Simulation summary

compound, symmetry, case, theory, remark, theoretical maximum gap around the Fermi energy [eV], theoretical occupied-unoccupied gap [eV]
Bi2Te3, -, "Zn substituting for Bi in a sheet, 12.5% Zn", HSEsol, -, 1.311, 0.000
Mg3ZnO4, Pm-3m, "S substituting for O (next to 6 Mg), 1 in 16", HSEsol, "doubtful: the step to a band edge, which was taken from another method's bands, may not hold here", 3.504, 3.504